Computed values

rhodium bismuth sulfide Rh₃Bi₂S₂ in C2/m, #12 by r²SCAN -> formation energy -0.42 eV/atom
scandium arsenide Sc₅As₂ in C2/c, #15, ISPIN = 1 by r²SCAN -> formation energy -0.91 eV/atom
lithium cadmium oxide Li₂CdO₂ in P-3m1, #164 by HSE -> formation energy -1.55 eV/atom
Nb₃Cu₂ intermetallic in I4/mmm, #139 by r²SCAN -> formation energy 0.04 eV/atom
ZrNbSi in Pnma by r²SCAN -> formation energy -0.81 eV/atom
P2Se5 in P21/c by r²SCAN+rVV10 -> formation energy -0.03 eV/atom
GdPt₂In₇ intermetallic in I4/mmm, #139 by r²SCAN -> formation energy -0.59 eV/atom
FePd₈ intermetallic in I4/mmm, #139 by r²SCAN -> formation energy -0.10 eV/atom
lithium lutetium oxide Li₃LuO₃ in R-3, #148 by r²SCAN -> formation energy -2.63 eV/atom
gadolinium tungstate in Pbcn, #60 by r²SCAN -> formation energy -2.81 eV/atom; vs experimental value: Gd2W3O12 (C2/c): formation enthalpy -4607 kJ/mol (298 K)
CuGeAsS in Pca2₁, #29 by r²SCAN+rVV10 -> formation energy -0.24 eV/atom
BaAu3Cd2 in Cmcm by r²SCAN -> formation energy -0.53 eV/atom
Hf3AlN in Cmcm by r²SCAN+rVV10 -> formation energy -1.08 eV/atom
copper vanadium oxide Cu₂VO₅ in C2/m, #12 by r²SCAN+U -> formation energy -1.35 eV/atom
chalcopyrite copper indium ditelluride by r²SCAN -> formation energy -0.37 eV/atom; vs experimental value: formation enthalpy -107.1 kJ/mol
HgCrTeO₆ in C2/c, #15 by r²SCAN -> formation energy -1.28 eV/atom